First-principles data

When HfO2 (P21/c) is measured, the formation enthalpy is -1145 kJ/mol (monoclinic).
Task: estimate the r2SCANh result for monoclinic hafnia.
Answer: formation enthalpy -3.8 eV/atom

Task: estimate the r2SCAN meta-GGA result for K2CuMnF6 in I4/mmm.
Answer: mean atomic volume 14 Å3/atom